DFT results

DFT (r2SCAN) predicts that half-Heusler LiCdAs has a max. longitudinal piezo coefficient e of 0.01 C/m², a maximum longitudinal piezoelectric strain coefficient of 0.1 pC/N, a max. piezo charge constant d (shear mode) of 0.2 pC/N, a magnitude of the hydrostatic piezoelectric coefficient dh of 0.0 pC/N, a highest longitudinal piezoelectric coefficient g of 0.6 mV m/N and a largest electromechanical coupling k_t² of 0.0 %.